First-principles data

Crystal, Space group, System, Method, Remark, Result
low-density a-InGaZnO4 (ρ = 4.75 g/cm³), -, "O atom (bonded to 2 In and 1 Zn; 2.39 Å from the defect) at interstitial H (charge -1; as a hydroxyl; nearest metals Zn at 2.4 Å, In at 2.7 Å, In at 2.8 Å, Zn at 2.9 Å and In at 2.9 Å)", r²SCAN, "not checked against measurements; a learned potential made the glass; metals trap two of the electrons, and in HSE06 such forms are almost never as stable as charge +1; includes a lasting rearrangement of the glass; without the cell's charged background, about 0.2 eV higher per unit of positive charge; with the core hole its sign may differ", initial-state O 1s core-level shift (CLS) from the mean O binding energy in the defect-free film -0.10 eV; initial-state O 1s core-level binding energy shift relative to the same atom in the defect-free structure 0.08 eV
α-quartz SiO2, P3221, "interstitial Fe, in the lowest form on its migration path", HSE06, the supercell may bias an open shell's anisotropy; not checked against measurements, "minimum principal component of the elastic dipole tensor, charge state +1, Fermi level at the valence band maximum (positive for expansion) 0.7 eV; intermediate principal double-force moment of the defect (elastic dipole, positive = expansive), charge +1, Fermi level at the top of the valence band 1.2 eV; P_max(q = +1, E_F = E_VBM), largest eigenvalue of the elastic dipole tensor (positive = expansion) 5.3 eV"